When Ca₄SnPbO₈ [P2/m, monoclinic] is calculated with DFT (PBE), the calculated density is 5.263 g/cm³, the average nearest-neighbor distance ⟨dNN⟩ is 2.214 Å, the lattice parameter a is 5.840 Å, the unit-cell parameter b is 3.358 Å, the lattice parameter c is 9.882 Å and the lattice parameter β (conventional cell) is 90.38 degrees.
We ran DFT-LDA on Te₂Se [P1, triclinic] and found that its calculated density is 6.642 g/cm³, its average nearest-neighbor distance ⟨dNN⟩ is 2.702 Å, its average distance between Te and its 2 nearest neighbours is 2.791 Å and its average distance between Se and its 2 nearest neighbours is 2.703 Å.
When SiGe₅C₂ [P4̄2m, tetragonal] is calculated with DFT (PBE), the calculated density is 5.004 g/cm³, the average nearest-neighbor distance ⟨dNN⟩ is 2.180 Å, the lattice parameter a is 5.125 Å, the lattice parameter c is 5.246 Å, the average distance between Si and its 4 nearest neighbours is 2.357 Å and the average distance between C and its 4 nearest neighbours is 2.117 Å.
When BaCaMoWO₈ [I4̄, tetragonal] is calculated with DFT (PBEsol), the calculated density is 5.535 g/cm³, the average nearest-neighbor distance ⟨dNN⟩ is 1.913 Å, the lattice parameter a is 5.436 Å, the lattice parameter c is 11.88 Å, the average distance between W and its 4 nearest neighbours is 1.789 Å and the average distance between Mo and its 4 nearest neighbours is 1.773 Å.
We ran DFT (PBE) on In₂GaAlN₄ [Cm, monoclinic] and found that its calculated density is 5.903 g/cm³, its average nearest-neighbor distance ⟨dNN⟩ is 1.989 Å, its lattice parameter a is 12.35 Å, its unit-cell parameter b is 3.358 Å, its lattice parameter c is 5.859 Å and its lattice parameter β (conventional cell) is 117.7 degrees.
We ran DFT (PBE) on CoTc [P4/mmm] and found that its calculated density is 10.56 g/cm³, its average nearest-neighbor distance ⟨dNN⟩ is 2.572 Å, its average distance between Tc and its 12 nearest neighbours is 2.593 Å and its average distance between Co and its 12 nearest neighbours is 2.593 Å.
When Sb₃AsP₄ [P1, triclinic] is calculated with PBE+D3(BJ), the calculated density is 5.299 g/cm³, the average nearest-neighbor distance ⟨dNN⟩ is 2.482 Å, the lattice parameter a is 5.656 Å, the unit-cell parameter b is 5.657 Å, the lattice parameter c is 5.877 Å and the average distance between As and its 3 nearest neighbours is 2.395 Å.
When BiScSb₂Se₂Te₄ [Pm, monoclinic] is calculated with DFT (PBE), the calculated density is 5.800 g/cm³, the average nearest-neighbor distance ⟨dNN⟩ is 2.863 Å, the lattice parameter a is 7.354 Å, the unit-cell parameter b is 4.214 Å, the lattice parameter c is 10.98 Å and the lattice parameter β (conventional cell) is 101.2 degrees.
When Sn₈Se₅S₃ [Cm, monoclinic] is calculated with rev-vdW-DF2, the calculated density is 5.673 g/cm³, the average nearest-neighbor distance ⟨dNN⟩ is 2.707 Å, the lattice parameter a is 8.800 Å, the unit-cell parameter b is 8.281 Å, the lattice parameter c is 11.57 Å and the lattice parameter β (conventional cell) is 90.04 degrees.
We ran DFT (PBE) on La3AlGa2O9 [P-3m1] and found that its calculated density is 6.891 g/cm³, its average nearest-neighbor distance ⟨dNN⟩ is 2.086 Å, its lattice parameter a is 5.486 Å, its lattice parameter c is 6.721 Å, its average distance between Al and its 6 nearest neighbours is 1.895 Å and its average distance between Ga and its 6 nearest neighbours is 1.962 Å.
When ZnCd₃Sn₂O₈ [Pm, monoclinic] is calculated with DFT (PBEsol), the calculated density is 7.470 g/cm³, the average nearest-neighbor distance ⟨dNN⟩ is 2.106 Å, the lattice parameter a is 5.449 Å, the unit-cell parameter b is 3.164 Å, the lattice parameter c is 9.904 Å and the lattice parameter β (conventional cell) is 90.15 degrees.
We ran DFT (PBE) on GaAl5AsP5 [Pmm2] and found that its calculated density is 2.824 g/cm³, its average nearest-neighbor distance ⟨dNN⟩ is 2.390 Å, its lattice parameter a is 3.920 Å, its unit-cell parameter b is 11.77 Å, its lattice parameter c is 5.536 Å and its average distance between As and its 4 nearest neighbours is 2.457 Å.